G0W0@ωB97X-D3(BJ)//ωB97X-D3(BJ) predicts that gaseous Pt(CO)2(SMe2) (name: dicarbonyl(dimethyl sulfide)platinum) (remark: not checked against measurements) has a binding energy of occupied level 19 (counted from the highest, with levels of like energy grouped) of 23.5 eV, a binding energy of occupied level 20 (counted from the highest, with levels of like energy grouped) of 25.8 eV and a binding energy of occupied level 21 (counted from the highest, with levels of like energy grouped) of 34.1 eV.

G0W0@ωB97X-D3(BJ)//ωB97X-D3(BJ) gives gaseous Ru(O2CH)3 (name: tris(formato)ruthenium) (remark: not checked against measurements) a binding energy of occupied level 19 (counted from the highest, with levels of like energy grouped) of 34.1 eV.

G0W0@ωB97X-D3(BJ)//ωB97X-D3(BJ) predicts that gaseous SiH2(NiPr2) (name: (diisopropylamido)dihydridosilicon) (remark: not checked against measurements) has a binding energy of occupied level 19 (counted from the highest, with levels of like energy grouped) of 20.1 eV, a binding energy of occupied level 20 (counted from the highest, with levels of like energy grouped) of 22.5 eV, a binding energy of occupied level 21 (counted from the highest, with levels of like energy grouped) of 23.5 eV, a binding energy of occupied level 22 (counted from the highest, with levels of like energy grouped) of 25.1 eV and a binding energy of occupied level 23 (counted from the highest, with levels of like energy grouped) of 27.9 eV.

G0W0@ωB97X-D3(BJ)//ωB97X-D3(BJ) predicts that gaseous Co(CO)3(NO) (name: tricarbonyl(nitrosyl)cobalt) (remark: not checked against measurements; spin-contaminated) has a binding energy of occupied level 19 (counted from the highest, with levels of like energy grouped) of 36.4 eV.

G0W0@ωB97X-D3(BJ)//ωB97X-D3(BJ) predicts that gaseous Mn(OH)(acac) (name: (acetylacetonato)(hydroxo)manganese) (remark: not checked against measurements) has a binding energy of occupied level 19 (counted from the highest, with levels of like energy grouped) of 14.0 eV, a binding energy of occupied level 20 (counted from the highest, with levels of like energy grouped) of 14.2 eV, a binding energy of occupied level 21 (counted from the highest, with levels of like energy grouped) of 14.4 eV, a binding energy of occupied level 22 (counted from the highest, with levels of like energy grouped) of 14.5 eV, a binding energy of occupied level 23 (counted from the highest, with levels of like energy grouped) of 14.6 eV and a binding energy of occupied level 24 (counted from the highest, with levels of like energy grouped) of 14.9 eV.

G0W0@ωB97X-D3(BJ)//ωB97X-D3(BJ) gives gaseous Ru(chd)(CO)3 (name: tricarbonyl(1,3-cyclohexadiene)ruthenium) (remark: not checked against measurements) a binding energy of occupied level 19 (counted from the highest, with levels of like energy grouped) of 23.3 eV, a binding energy of occupied level 20 (counted from the highest, with levels of like energy grouped) of 24.0 eV, a binding energy of occupied level 21 (counted from the highest, with levels of like energy grouped) of 26.4 eV and a binding energy of occupied level 22 (counted from the highest, with levels of like energy grouped) of 34.5 eV.